DFT results

amorphous InGaZnO_x (In/Ga/Zn molar ratio 2/3/1), 12 Zn atoms, defect-free, quenched sample 8; HSE06 on r2SCAN geometries (remark: such values missed their lab check; a learned potential made the glass); mean absolute ⁶⁷Zn NQCC (C_Q) over all Zn nuclei 21.9 MHz; mean absolute ⁶⁷Zn C_Q of the 10 ZnO4 sites 24.7 MHz
amorphous InGaZnO_x (In/Ga/Zn molar ratio 1/1/4), 48 Zn atoms, defect-free, quenched sample 6; r²SCAN (remark: such values missed their lab check; a learned potential made the glass); mean absolute ⁶⁷Zn NQCC (C_Q) over all Zn nuclei 19.1 MHz; mean absolute ⁶⁷Zn C_Q of the 43 ZnO4 sites 19.2 MHz; mean absolute ⁶⁷Zn C_Q of the 5 ZnO5 sites 17.9 MHz